Computed values

- N<sub>2</sub>NbZr (P-6m2), (11-20)-oriented surface, 6.1 Å thick film: MACE-MPA-0 (machine-learned potential) surface energy per unit area 2.07 J m⁻²
- NbO<sub>4</sub>W (Cmmm), (100)-oriented surface, 3.5 Å thick film: PET-MAD-S 1.6 (machine-learned potential) surface energy per unit area 1.66 J m⁻²
- LiGaS2 (Pna21), (010) surface, 15.8 Å film: DFT-LDA (remark: doubtful: it includes the strain energy of another functional's geometry) surface energy per unit area 0.62 J m⁻²
- CHfN<sub>2</sub>Ti<sub>2</sub> (Immm), (010)-oriented surface, 8.8 Å thick film: DFT (r2SCAN) surface energy per unit area 1.53 J m⁻²
- Ni3Sn2Sb2 (C2/m), (001) surface, 15.3 Å film: vdW-DF-cx (remark: doubtful: it includes the strain energy of another functional's geometry) surface energy per unit area 1.09 J m⁻²
- Li<sub>2</sub>O<sub>6</sub>SbTa (R-3), (11-20)-oriented surface, 5.2 Å thick film: DFT (PBEsol) surface energy per unit area 1.11 J m⁻²
- B1 zinc(II) oxide, (110)-oriented surface, 9.0 Å thick film: PET-OMAD-S (machine-learned potential) surface energy per unit area 1.56 J m⁻²
- IrO<sub>4</sub>Rh (Cmmm), (010)-oriented surface, 12.9 Å thick film: PW91 (remark: doubtful: it includes the strain energy of another functional's geometry) surface energy per unit area 1.22 J m⁻²
- ReFe3 (P63/mmc), (0001) surface, 6.0 Å film: DFT (PBEsol) (remark: doubtful) surface energy per unit area 3.43 J m⁻²
- HfMoN2 (P-6m2), (11-20) surface, 9.0 Å film: SevenNet-0 (machine-learned potential) surface energy per unit area 0.47 J m⁻²
- NbWMo (Fmm2), (010) surface, 9.1 Å film: PET-OMat-S (machine-learned potential) surface energy per unit area 2.74 J m⁻²
- FeCo2Si6 (P-3m1), (10-10) surface, 6.5 Å film: WC (remark: doubtful: it includes the strain energy of another functional's geometry) surface energy per unit area 2.11 J m⁻²
- As<sub>2</sub>In<sub>3</sub>P (P3m1), (11-20)-oriented surface, 6.5 Å thick film: DFT-LDA (remark: doubtful: it includes the strain energy of another functional's geometry) surface energy per unit area 0.71 J m⁻²
- N<sub>2</sub>TiZr (P-6m2), (11-20)-oriented surface, 6.1 Å thick film: DFT (r2SCAN) surface energy per unit area 2.48 J m⁻²
- CIn<sub>2</sub>N (R-3m), (11-20)-oriented surface, 10.0 Å thick film: DFT (r2SCAN) (remark: doubtful: it includes the strain energy of another functional's geometry) surface energy per unit area 1.50 J m⁻²
- AlB2-type yttrium diboride, (11-20)-oriented surface, 6.5 Å thick film: PET-OMat-S (machine-learned potential) surface energy per unit area 1.79 J m⁻²
- lautite (AsCuS), (100)-oriented surface, 11.4 Å thick film: DFT (PBEsol) (remark: doubtful: it includes the strain energy of another functional's geometry) surface energy per unit area 0.54 J m⁻²
- gamma-CuTi-type AgTi, (100)-oriented surface, 5.7 Å thick film: DFT (PBEsol) surface energy per unit area 1.84 J m⁻²
- CuLaSb<sub>2</sub> (P4/nmm), (100)-oriented surface, 6.6 Å thick film: PET-OMAD-S (machine-learned potential) surface energy per unit area 0.76 J m⁻²
- 1T-nickel ditelluride (P-3m1), (10-10)-oriented surface, 6.6 Å thick film: DFT (PBE) surface energy per unit area 0.35 J m⁻²
- Mo<sub>5</sub>Nb (Cmmm), (010)-oriented surface, 8.9 Å thick film: DFT (PBE) (remark: doubtful: it includes the strain energy of another functional's geometry) surface energy per unit area 2.66 J m⁻²
- Al<sub>4</sub>O<sub>8</sub>Si (C2/m), (001)-oriented surface, 14.8 Å thick film: RPBE (remark: doubtful: it includes the strain energy of another functional's geometry) surface energy per unit area 1.38 J m⁻²
- GeNi<sub>2</sub>Si (Pmm2), (110)-oriented surface, 6.9 Å thick film: PET-OMat-S (machine-learned potential) surface energy per unit area 0.79 J m⁻²
- L10-ordered GaMn, (110)-oriented surface, 5.7 Å thick film: MACE-MPA-0 (machine-learned potential) surface energy per unit area 1.28 J m⁻²